Crystal & Space group & System & Theory & Result \\
\hline
NiRu & P4/mmm, #123 & - & GGA-PBEsol & density of states within about 0.2 eV of the Fermi energy 1.356 states/eV per atom; average electron speed at the Fermi level 3.748 10⁵ m/s; isotropic shear modulus μ (Hill approximation) 132.2 GPa; polycrystalline Young's modulus (Hill) 343.6 GPa; c11 437.2 GPa; c12 212.8 GPa \\
GeSb₂Se₂Te₂ & R3̄m, #166 & -1.5% biaxial strain in the (0001) plane & DFT-LDA & density of states within about 0.2 eV of the Fermi energy 0.167 states/eV per atom; strain energy 2.776 meV atom⁻¹; ⟨σ_∥⟩ (tension positive) -0.965 GPa \\
ordered W₀.₇₅Mo₀.₂₅ & R3̄m, #166 & +3.6% biaxial strain in the (11-20) plane, other dimensions held & r²SCAN & density of states within about 0.2 eV of the Fermi energy 0.445 states/eV per atom; average electron speed at the Fermi level 7.526 10⁵ m/s; strain energy 82.91 meV atom⁻¹; ⟨σ_∥⟩ (tension positive) 21.37 GPa \\
Li2CuAs & Fm-3m & on the lattice of Li2CuSb & GGA-PBEsol & density of states within about 0.2 eV of the Fermi energy 0.337 states/eV per atom; average electron speed at the Fermi level 5.321 10⁵ m/s; c11 9.76 GPa; c12 37.80 GPa; c44 44.08 GPa \\
CaAl₂Si₂ & P3̄m1, #164 & on the lattice of SrAl2Si2 & SCAN & density of states within about 0.2 eV of the Fermi energy 0.067 states/eV per atom \\
MnFe₂Pt₃ & P4/mmm, #123 & - & WC & density of states within about 0.2 eV of the Fermi energy 0.717 states/eV per atom; spin polarisation near the Fermi level -32.90 %; maximum atom-resolved spin moment 3.534 Bohr magnetons \\
CrBiMoSb₃ & Pm, #6 & +1.2% uniaxial strain along [100] & PW91 & density of states within about 0.2 eV of the Fermi energy 0.428 states/eV per atom; spin polarisation near the Fermi level -27.69 %; maximum atom-resolved spin moment 3.577 Bohr magnetons \\
CoPbH₃ & Cmcm, #63 & - & DFT-LDA & density of states within about 0.2 eV of the Fermi energy 0.380 states/eV per atom \\